GGA-PBEsol predicts that Co diffusion along the Σ13 (320)[001] symmetric tilt grain boundary in fcc Cu (remark: the same calculation in r2SCAN missed its lab check) has an energy of the substitutional Co above the most stable state of Co there of 0.00 eV, an energy of the pair of substitutional Co and a vacancy on Cu sites above the most stable state of Co there of 0.23 eV and an energy of the Co interstitial or interstitialcy above the most stable state of Co there of 0.27 eV.
HSE06 on r2SCAN geometries predicts that an O atom (bonded to 1 In and 3 Ga; 2.75 Å from the defect) at interstitial H (charge -1; as H on metal; nearest metals Ga at 1.5 Å, Ga at 2.7 Å, Ga at 2.8 Å, Ga at 2.9 Å and Ga at 3.1 Å) in amorphous In-Ga oxide (In:Ga = 1:5) (remark: such values missed their lab check; a learned potential made the glass; usually not the lowest form at this charge) has a quadrupole coupling C_Q of ¹⁷O of 3.00 MHz.